First-principles data

RPBE//rev-vdW-DF2 run on PdP3 (space group Im-3) (remark: not checked against measurements; counts from a falsely ferromagnetic state of an element) finished: ΔGf(200 °C) in the harmonic approximation, relative to solid Pd and black P = -0.271 eV atom⁻¹, ΔGf(300 °C) in the harmonic approximation, relative to solid Pd and black P = -0.269 eV atom⁻¹, ΔGf(400 °C) in the harmonic approximation, relative to solid Pd and black P = -0.266 eV atom⁻¹
r2SCAN+rVV10//rev-vdW-DF2 run on CrB-type NiB (remark: not checked against measurements) finished: Gibbs formation energy at 200 °C, harmonic phonons = -0.272 eV atom⁻¹, Gibbs formation energy at 300 °C, harmonic phonons = -0.275 eV atom⁻¹, Gibbs formation energy at 400 °C, harmonic phonons = -0.277 eV atom⁻¹
r2SCAN+rVV10//rev-vdW-DF2 run on Al3 Pt2 (space group P3̄m1, trigonal) (remark: not checked against measurements) finished: Gibbs formation energy at 200 °C, harmonic phonons = -1.037 eV atom⁻¹, Gibbs formation energy at 300 °C, harmonic phonons = -1.034 eV atom⁻¹, Gibbs formation energy at 400 °C, harmonic phonons = -1.030 eV atom⁻¹
rev-vdW-DF2 run on RhZn (space group Pm-3m) (remark: not checked against measurements) finished: Gibbs formation energy at 200 °C, harmonic phonons = -0.351 eV atom⁻¹, Gibbs formation energy at 300 °C, harmonic phonons = -0.347 eV atom⁻¹, Gibbs formation energy at 400 °C, harmonic phonons = -0.343 eV atom⁻¹
RPBE//rev-vdW-DF2 run on CoP2 (space group P21/c) (remark: not checked against measurements) finished: ΔGf(200 °C) in the harmonic approximation, relative to solid Co and black P = -0.481 eV atom⁻¹, ΔGf(300 °C) in the harmonic approximation, relative to solid Co and black P = -0.474 eV atom⁻¹, ΔGf(400 °C) in the harmonic approximation, relative to solid Co and black P = -0.467 eV atom⁻¹
rev-vdW-DF2 run on CdI2-type VI₂ (remark: not checked against measurements; open d shells are described poorly without a U) finished: Gibbs free energy of formation at 200 °C from solid V and I2 gas at 1 bar (harmonic approximation) = -0.445 eV atom⁻¹, Gibbs free energy of formation at 300 °C from solid V and I2 gas at 1 bar (harmonic approximation) = -0.391 eV atom⁻¹, Gibbs free energy of formation at 400 °C from solid V and I2 gas at 1 bar (harmonic approximation) = -0.337 eV atom⁻¹
rev-vdW-DF2 run on Cl1 Sc1 (space group R3̄m, rhombohedral) (remark: not checked against measurements; open d shells are described poorly without a U) finished: Gibbs free energy of formation at 200 °C from solid Sc and Cl₂ gas at 1 bar (harmonic approximation) = -1.372 eV atom⁻¹, Gibbs free energy of formation at 300 °C from solid Sc and Cl₂ gas at 1 bar (harmonic approximation) = -1.333 eV atom⁻¹, Gibbs free energy of formation at 400 °C from solid Sc and Cl₂ gas at 1 bar (harmonic approximation) = -1.294 eV atom⁻¹
rev-vdW-DF2 run on Al13 Ru4 (space group C2/m, monoclinic) (remark: not checked against measurements) finished: Gibbs formation energy at 200 °C, harmonic phonons = -0.488 eV atom⁻¹, Gibbs formation energy at 300 °C, harmonic phonons = -0.485 eV atom⁻¹, Gibbs formation energy at 400 °C, harmonic phonons = -0.482 eV atom⁻¹
RPBE//rev-vdW-DF2 run on N1 Pd2 (space group Pnnm, orthorhombic) (remark: not checked against measurements; counts from a falsely ferromagnetic state of an element; has imaginary modes) finished: Gibbs free energy of formation at 200 °C from solid Pd and N₂ gas at 1 bar (harmonic approximation) = 0.814 eV atom⁻¹, Gibbs free energy of formation at 300 °C from solid Pd and N₂ gas at 1 bar (harmonic approximation) = 0.831 eV atom⁻¹, Gibbs free energy of formation at 400 °C from solid Pd and N₂ gas at 1 bar (harmonic approximation) = 0.848 eV atom⁻¹
rev-vdW-DF2 run on Mo1 Zn6 (space group Fm3̄m, cubic) (remark: not checked against measurements) finished: Gibbs formation energy at 200 °C, harmonic phonons = -0.004 eV atom⁻¹, Gibbs formation energy at 300 °C, harmonic phonons = 0.000 eV atom⁻¹, Gibbs formation energy at 400 °C, harmonic phonons = 0.005 eV atom⁻¹
rev-vdW-DF2 run on alpha-MoB (remark: not checked against measurements) finished: Gibbs formation energy at 200 °C, harmonic phonons = -0.516 eV atom⁻¹, Gibbs formation energy at 300 °C, harmonic phonons = -0.516 eV atom⁻¹, Gibbs formation energy at 400 °C, harmonic phonons = -0.517 eV atom⁻¹
optB88-vdW//rev-vdW-DF2 run on CaF2-type PtAl₂ (remark: not checked against measurements) finished: Gibbs formation energy at 200 °C, harmonic phonons = -0.941 eV atom⁻¹, Gibbs formation energy at 300 °C, harmonic phonons = -0.937 eV atom⁻¹, Gibbs formation energy at 400 °C, harmonic phonons = -0.933 eV atom⁻¹
optB88-vdW//rev-vdW-DF2 run on Al4 Zr5 (space group P6₃/mcm, hexagonal) (remark: not checked against measurements) finished: Gibbs formation energy at 200 °C, harmonic phonons = -0.408 eV atom⁻¹, Gibbs formation energy at 300 °C, harmonic phonons = -0.404 eV atom⁻¹, Gibbs formation energy at 400 °C, harmonic phonons = -0.400 eV atom⁻¹
optB88-vdW//rev-vdW-DF2 run on I4 Zr1 (space group C2/c, monoclinic) (remark: not checked against measurements; has imaginary modes) finished: Gibbs free energy of formation at 200 °C from solid Zr and I2 gas at 1 bar (harmonic approximation) = -1.013 eV atom⁻¹, Gibbs free energy of formation at 300 °C from solid Zr and I2 gas at 1 bar (harmonic approximation) = -0.952 eV atom⁻¹, Gibbs free energy of formation at 400 °C from solid Zr and I2 gas at 1 bar (harmonic approximation) = -0.893 eV atom⁻¹
r2SCAN+rVV10//rev-vdW-DF2 run on O3 V1 (space group C2/m, monoclinic) (remark: not checked against measurements; has imaginary modes; open d shells are described poorly without a U) finished: Gibbs free energy of formation at 200 °C from solid V and O₂ gas at 1 bar (harmonic approximation) = -1.834 eV atom⁻¹, Gibbs free energy of formation at 300 °C from solid V and O₂ gas at 1 bar (harmonic approximation) = -1.772 eV atom⁻¹, Gibbs free energy of formation at 400 °C from solid V and O₂ gas at 1 bar (harmonic approximation) = -1.710 eV atom⁻¹
r2SCAN+rVV10//rev-vdW-DF2 run on N1 V8 (space group P4₂/mnm, tetragonal) (remark: not checked against measurements) finished: Gibbs free energy of formation at 200 °C from solid V and N₂ gas at 1 bar (harmonic approximation) = -0.324 eV atom⁻¹, Gibbs free energy of formation at 300 °C from solid V and N₂ gas at 1 bar (harmonic approximation) = -0.308 eV atom⁻¹, Gibbs free energy of formation at 400 °C from solid V and N₂ gas at 1 bar (harmonic approximation) = -0.292 eV atom⁻¹
RPBE//rev-vdW-DF2 run on C14 TiZn2 (space group P63/mmc) (remark: not checked against measurements) finished: Gibbs formation energy at 200 °C, harmonic phonons = -0.160 eV atom⁻¹, Gibbs formation energy at 300 °C, harmonic phonons = -0.154 eV atom⁻¹, Gibbs formation energy at 400 °C, harmonic phonons = -0.148 eV atom⁻¹
rev-vdW-DF2 run on Co3O4 (space group Fd-3m) (remark: not checked against measurements; open d shells are described poorly without a U) finished: Gibbs free energy of formation at 200 °C from solid Co and O₂ gas at 1 bar (harmonic approximation) = -0.883 eV atom⁻¹, Gibbs free energy of formation at 300 °C from solid Co and O₂ gas at 1 bar (harmonic approximation) = -0.827 eV atom⁻¹, Gibbs free energy of formation at 400 °C from solid Co and O₂ gas at 1 bar (harmonic approximation) = -0.771 eV atom⁻¹
RPBE//rev-vdW-DF2 run on rutile-type CoF₂ (remark: not checked against measurements; open d shells are described poorly without a U) finished: Gibbs free energy of formation at 200 °C from solid Co and F₂ gas at 1 bar (harmonic approximation) = -1.422 eV atom⁻¹, Gibbs free energy of formation at 300 °C from solid Co and F₂ gas at 1 bar (harmonic approximation) = -1.371 eV atom⁻¹, Gibbs free energy of formation at 400 °C from solid Co and F₂ gas at 1 bar (harmonic approximation) = -1.321 eV atom⁻¹
RPBE//rev-vdW-DF2 run on MgCu2-type ZrZn₂ (remark: not checked against measurements) finished: Gibbs formation energy at 200 °C, harmonic phonons = -0.260 eV atom⁻¹, Gibbs formation energy at 300 °C, harmonic phonons = -0.255 eV atom⁻¹, Gibbs formation energy at 400 °C, harmonic phonons = -0.249 eV atom⁻¹
optB88-vdW//rev-vdW-DF2 run on NiO (space group R-3m) (remark: not checked against measurements; open d shells are described poorly without a U) finished: Gibbs free energy of formation at 200 °C from solid Ni and O₂ gas at 1 bar (harmonic approximation) = -0.635 eV atom⁻¹, Gibbs free energy of formation at 300 °C from solid Ni and O₂ gas at 1 bar (harmonic approximation) = -0.592 eV atom⁻¹, Gibbs free energy of formation at 400 °C from solid Ni and O₂ gas at 1 bar (harmonic approximation) = -0.549 eV atom⁻¹
r2SCAN+rVV10//rev-vdW-DF2 run on F5 V1 (space group Pnma, orthorhombic) (remark: not checked against measurements; has imaginary modes) finished: Gibbs free energy of formation at 200 °C from solid V and F₂ gas at 1 bar (harmonic approximation) = -2.619 eV atom⁻¹, Gibbs free energy of formation at 300 °C from solid V and F₂ gas at 1 bar (harmonic approximation) = -2.556 eV atom⁻¹, Gibbs free energy of formation at 400 °C from solid V and F₂ gas at 1 bar (harmonic approximation) = -2.493 eV atom⁻¹
optB88-vdW//rev-vdW-DF2 run on beta-brass (CuZn) (space group Pm3̄m, cubic) (remark: not checked against measurements; has imaginary modes) finished: Gibbs formation energy at 200 °C, harmonic phonons = -0.082 eV atom⁻¹, Gibbs formation energy at 300 °C, harmonic phonons = -0.083 eV atom⁻¹, Gibbs formation energy at 400 °C, harmonic phonons = -0.084 eV atom⁻¹
RPBE//rev-vdW-DF2 run on ZnP4 (space group P41212) (remark: not checked against measurements) finished: ΔGf(200 °C) in the harmonic approximation, relative to solid Zn and black P = -0.127 eV atom⁻¹, ΔGf(300 °C) in the harmonic approximation, relative to solid Zn and black P = -0.127 eV atom⁻¹, ΔGf(400 °C) in the harmonic approximation, relative to solid Zn and black P = -0.128 eV atom⁻¹